Calculated properties

- cubic InZnPtZr(110) surface [F-43m, no. 216], 6.9 Å film: GGA-PBEsol N(E) within ~0.2 eV of EF 0.643 states/eV per atom
- trigonal NbAlCN(11-20) surface [P3m1, no. 156], 4.8 Å film: r²SCAN mean nearest-neighbour distance 1.904 angstrom, z_max − z_min of the slab's atomic positions 3.424 angstrom, shortest interatomic contact 1.827 angstrom
- PtCu2Al [F-43m], (110) surface, 4.2 Å film: HSE12s work function Φ 4.72 eV
- cubic Ga4Cr [Im-3m, no. 229]: HSE12s N(E) within ~0.4 eV of EF 0.146 states/eV per atom